Simulation summary

Q: What does HSE06-D3(BJ)//r2SCAN+rVV10 give for the etch step (*N)2SiF2 + HF(g) + H2O(g) → (*N)SiF3 + *NH + H2O(g) (HF breaking the Si-N back bond, with H2O as the proton's relay; once the site has reacted with 1 HF; the site also has a dative bond to *NH) on amorphous Si3N4 slab bearing 4.3 NH2 and 4.3 NH per square nanometer of surface (at the Si that starts bonded to F at 1.64, F at 1.68, N at 1.86, N at 1.96 and N at 1.96 Å, whose 1.86 Å bond breaks, 1.16 nm² cell) (remark: includes the relief of any strain from the step before; its edge-sharing tetrahedra may be unusually reactive; one patch of a glass that a learned potential made; one site of one small amorphous model; other bonds change too; the surface is metastable, as it has a lower form)?
A: The calculated band gap Eg of the thin slab after reaction (surface states included, any gas-phase product removed) is 4.88 eV, the vacuum-referenced energy of the slab's highest occupied state after reaction and desorption of any volatile product is -5.74 eV and the lowest unoccupied orbital energy ε_LUMO of the slab relative to E_vac (post-step, any volatile product removed) is -0.86 eV.

Q: What does PBEsol + Landauer transport give for the Sn-decorated (11-22)[1-100] symmetric tilt grain boundary in hcp Ru (on Ru sites, solute coverage 1.06 atoms/nm²) (remark: the same calculation in r2SCAN missed its lab check on pure metals' clean boundaries; may not be converged)?
A: The impurity-induced excess boundary resistance (resistance × area) is 0.108 fΩ m², the specific resistance (resistance × area) is 0.502 fΩ m², the mean electron reflectivity is 45.6 % and the Landauer–Büttiker conductance per unit area is 0.9092 ×10¹⁵ S/m².

Task: estimate the PBEsol on HSE06 geometries result for Mg on Si's site next to interstitial O in 4H-SiC in P63mc (4H polytype, charge +1, spin 1/2, on the quasi-cubic site of Si, about C1 symmetry, nucleus: C with 3 Si at 1.82 to 1.83 Å and 1 Mg at 2.02 Å, 3.52 Å from the atom with the most spin).
Answer: ¹³C Fermi contact term a 6.22 MHz, dipolar part of the ¹³C hyperfine interaction, (A∥ − A_iso)/2 10.4 MHz and site spin magnetisation (Voronoi-cell integration) 0.105 electrons

Q: What does r²SCAN give for ZnTe (F-43m) with Cu on 3.12% of the Zn sites (5.6×10²⁰ cm⁻³) (periodic array of neutral dopants, at the undoped r2SCAN+rVV10 lattice, no spin-orbit coupling) (remark: not checked against measurements)?
A: The Fermi level position below the VBM in a rigid-band model of the undoped host with the same number of holes is 0.160 eV and the electronic density of states at EF from the undoped band structure, held rigid with the same number of valence band holes is 5.3e+21 per eV per cm³.

Q: What does r2SCAN with a full core hole give for an O atom (neighbours Ga at 1.82 Å (which has 4 O), Ga at 2.01 Å (5 O), In at 2.16 Å (6 O), In at 2.20 Å (7 O)) in amorphous In-Ga oxide (In:Ga = 1:1) (defect-free, quenched sample 8, 1 eV broadening, energy scale calibrated to ZnO's measured peak) (remark: such values missed their lab check; a learned potential made the glass)?
A: The X-ray absorption onset E_onset at the O K edge (0.25 Mb criterion) is 532.69 eV, the O K-edge absorption centroid position in the 528–548 eV window is 538.96 eV, the 1st peak energy in O K-XANES (of 2 peaks) is 534.4 eV and the position of the 2nd of 2 oxygen K-edge absorption peaks is 538.3 eV.

Task: estimate the B2GP-PLYP-D3(BJ)//ωB97X-D3(BJ) result for the gas-phase dissociative electron attachment e⁻ + BPhCl2 → BPhCl⁻ + Cl (remark: not checked against measurements; a ground state's spin is unsure).
Answer: 0 K thermochemical threshold energy 4.47 eV

Q: What does DD-PBE0 on HSE06 geometries give for aluminum incorporated on the gallium sublattice adjacent to lithium incorporated on the gallium sublattice in beta-Ga2O3 in C2/m (charge -1, spin 1/2, on the Ga site with 4 O at a mean 1.84 Å and the Ga site with 6 O at a mean 2.00 Å, about C1 symmetry, nucleus: Al with 6 O at 1.78 to 2.05 Å, part of the defect, 4.31 Å from the atom with the most spin)?
A: The ²⁷Al nuclear quadrupole coupling constant (NQCC) is -7.86 MHz and the site spin magnetisation (Voronoi-cell integration) is 0.000 electrons.

Task: estimate the r2SCAN on HSE06 geometries result for Se on N's site in wurtzite AlN in P63mc (charge 0, spin 1/2, about Cs symmetry, nucleus: N with 4 Al at 1.86 to 1.90 Å, 1.88 Å from the atom with the most spin, mean of 2 alike) (remark: in a test radical the isotropic part was over 25% off the all-electron value).
Answer: isotropic part of the nitrogen-14 hyperfine tensor 37.4 MHz and ¹⁴N anisotropic hyperfine constant b (A∥ = a + 2b) 2.21 MHz